Crystal & Symmetry & Theory & Volume [Å³/atom] \\
\hline
Y$_2$O$_2$(CN$_2$) (yttrium oxide carbodiimide) & P6$_3$/mmc & r2SCAN meta-GGA & 13.9 \\
Cs$_4$HgC$_{16}$ & P$\bar{3}$m1 & DFT (PBEsol) & 21.7 \\
PtGaGe & P4/nmm & r2SCAN meta-GGA & 17.8 \\
SrAlTcO$_6$ & P312 & r2SCAN meta-GGA & 13.0 \\